Simulation summary

## triclinic TaZrSr2O6 in P-1, substitutional In on the Ta site, 1/4 substitution
r2SCAN meta-GGA results
substitutional energy: 1.52 eV

## rock-salt KBr in Fm-3m, (001) surface, 9.8 Å film
GGA-PBEsol results
calculated E_g (direct): 4.401 eV
observed: bulk KBr (NaCl structure, Fm-3m): band gap 7.5 eV (approximate value)